DFT results

We ran optB88-vdW on Hf2 Si2 Ti1 (space group P4/mbm) and found that its density of electronic states g(E) within roughly 0.4 eV on either side of the Fermi level is 0.799 states/eV per atom.

When Zr substituting for Y in YScB4 (space group P6/mmm) (1 in 9) is calculated with HSE06, the density of electronic states g(E) within roughly 0.4 eV on either side of the Fermi level is 0.233 states/eV per atom.

When B_C in C1 N3 Zr4 (space group P4/mmm) (substitution level 1/4) is calculated with PBEsol, the density of electronic states g(E) within roughly 0.4 eV on either side of the Fermi level is 0.294 states/eV per atom.

We ran LDA on S1 Se4 Te1 Zr3 (space group P3m1) (remark: doubtful: the average over energy may be far from the value at the Fermi level itself, and can even change the other way) and found that its density of electronic states g(E) within roughly 0.4 eV on either side of the Fermi level is 0.184 states/eV per atom.

We ran HISS on a neutral Zr vacancy (next to 1 C and 2 O) in Zr4CO (space group Pnc2) (24-atom cell) and found that its density of electronic states g(E) within roughly 0.4 eV on either side of the Fermi level is 0.463 states/eV per atom.

When Ir1 Mg5 Pt4 (space group P4/mmm) is calculated with PBEsol (remark: doubtful), the density of electronic states g(E) within roughly 0.4 eV on either side of the Fermi level is 0.362 states/eV per atom.

We ran WC on V_C× (next to 5 Ta and 1 Zr) in C4 Ta3 Zr1 (space group I4/mmm) (40 atoms per supercell) and found that its density of electronic states g(E) within roughly 0.4 eV on either side of the Fermi level is 0.303 states/eV per atom.

We ran HSE06 on V_O× (2-fold site) in Ba1 Ca1 O6 Ta2 (space group P4/mmm) (30 atoms per supercell) and found that its density of electronic states g(E) within roughly 0.4 eV on either side of the Fermi level is 0.181 states/eV per atom.